Within RPBE, the (10$\bar{1}$) BaAc$_{8}$Ir$_{4}$ surface (C2/m, #12) is found to have an adsorption energy of H by RPBE of -0.511 eV, an adsorption energy of CO by RPBE of -1.49 eV and an adsorption energy of H less that of CO by RPBE of 0.98 eV. Within RPBE, a (10$\bar{1}$0)-oriented surface of CrAs (chromium arsenide) (P6$_{3}$/mmc, #194) is found to have an adsorption energy of H by RPBE of -0.50 eV, an adsorption energy of OH by RPBE of -1.03 eV and an adsorption energy of H less that of OH by RPBE of 0.53 eV. the (001) MgNi$_{2}$O$_{4}$ surface (I4$_{1}$/amd, #141) was studied in RPBE, where its adsorption energy of H by RPBE equals -0.73 eV. Within RPBE, the (010) surface of LuGa2 (Cmmm) is found to have an adsorption energy of H by RPBE of -0.10 eV, an adsorption energy of OH by RPBE of -1.13 eV and an adsorption energy of H less that of OH by RPBE of 1.03 eV.